Computed values

| formula | space group | method | density [g/cm³] | mean distance to the nearest neighbour [Å] | lattice constant a [Å] | lattice constant b [Å] | lattice constant c [Å] | mean distance from Al to its 4 nearest neighbours [Å] |
|---|---|---|---|---|---|---|---|---|
| InAl3As2P2 | Pmm2 | HSE06 | 3.707 | 2.421 | 4.002 | 8.035 | 5.677 | 2.421 |